Simulation summary

Au<sub>2</sub>Pd<sub>5</sub>V(100) surface (No. 139), 5.9 Å film; HSE06 (remark: doubtful: it includes the strain energy of another functional's geometry); surface energy σ 1.15 J m⁻²
CaLa2ZrO6 (P21/c), (010) surface, 9.0 Å film; HSE06; surface energy σ 1.02 J m⁻²
Ca2RuNiGe2 (P-4m2), Fe substituting for Ru, 1 in 4; r²SCAN+rVV10; electronic density of states near the Fermi level (within about 0.4 eV) 0.581 states/eV per atom; spin polarization near the Fermi level -0.24 %; net spin magnetization integrated over the cell 2.553 μ_B; largest on-site spin moment 2.653 μ_B
SnVTi<sub>2</sub>(110) surface (No. 123), 4.7 Å film; r2SCAN (remark: doubtful); WF 4.39 eV
ScSbSeTe<sub>2</sub>, sheet; N12; ionisation energy 4.82 eV
Hf<sub>3</sub>BaN<sub>4</sub> (No. 194), zirconium at the hafnium position (site 2 of 2), 1 in 18; optPBE-vdW (remark: doubtful: it includes the strain energy of another functional's geometry); substitutional energy 0.08 eV
Ta3W3B4 (Cm), N substituting for B (site 1 of 3), 1 in 12; r²SCAN+rVV10; electronic density of states near the Fermi level (within about 0.4 eV) 0.320 states/eV per atom
Te<sub>2</sub>Se (No. 160), sheet, 2 layers; TASK; effective mass of electrons 0.13 m_0
Mg<sub>3</sub>CaSr<sub>2</sub>, (110) film, about 9 Å thick (on the ordered crystal's own axes), with Y for the outermost Ca; HISS+SOC; WF 3.12 eV
Al<sub>5</sub>Co<sub>4</sub>Si(010) surface (No. 12), 7.9 Å film; r2SCAN; electronic density of states near the Fermi level (within about 0.2 eV) 0.663 states/eV per atom
Al<sub>2</sub>CuPd<sub>6</sub>(100) surface (No. 69), 6.0 Å film; r2SCAN; WF 4.74 eV
Si (Ia-3), Cr substituting for Si, 1 in 64; LDA (remark: doubtful: it includes the strain energy of another functional's geometry); substitutional energy 1.89 eV
Sn<sub>6</sub>Cu<sub>4</sub>AuCo(100) surface (No. 12), 6.2 Å film; SG4; WF 4.26 eV
Bi2S3 (P-1), neutral Bi vacancy (site 1 of 3), 30-atom cell, Bi-rich; r²SCAN+D3(BJ); formation energy E<sub>f</sub> 3.10 eV
gamma-Ni<sub>31</sub>Si<sub>12</sub>; r2SCAN; electronic density of states near the Fermi level (within about 0.4 eV) 0.662 states/eV per atom
Ag<sub>3</sub>Sc<sub>2</sub> (No. 139), neutral scandium on the silver site (next to 6 Ag and 8 Sc), 25-atom cell; PBEsol; electronic density of states near the Fermi level (within about 0.4 eV) 0.833 states/eV per atom
PdMoTi<sub>2</sub> (No. 123), chromium at the molybdenum position, 1 in 8; r²SCAN+rVV10; electronic density of states near the Fermi level (within about 0.4 eV) 0.700 states/eV per atom
Ga<sub>5</sub>MnSc<sub>6</sub>(001) surface (No. 71), 20.8 Å film; r2SCAN; surface energy σ 1.31 J m⁻²
Zr8PdPt7Sn2Ge2Si4 (Cm); r2SCAN; average volume per atom 19.8 Å³ per atom
NiCrMg<sub>6</sub>O<sub>8</sub> (No. 123); r2SCAN; electronic density of states near the Fermi level (within about 0.4 eV) 0.102 states/eV per atom; spin polarization near the Fermi level -31.63 %; largest on-site spin moment 3.115 μ_B
Co<sub>2</sub>LaSiN (No. 63); MACE-MPA-0 (machine-learned potential); average volume per atom 13.7 Å³ per atom
IrLa<sub>2</sub>Ge, (100) film, about 11 Å thick (on the ordered crystal's own axes); HSE06; calculated VBM–CBM gap 0.00 eV
AlLa<sub>6</sub>Sb<sub>2</sub> (No. 189); HSE06; calculated VBM–CBM gap 0.00 eV
AuSc<sub>4</sub>SeS<sub>2</sub> (No. 10), neutral gold vacancy, 32-atom cell; PBEsol; electronic density of states near the Fermi level (within about 0.4 eV) 0.589 states/eV per atom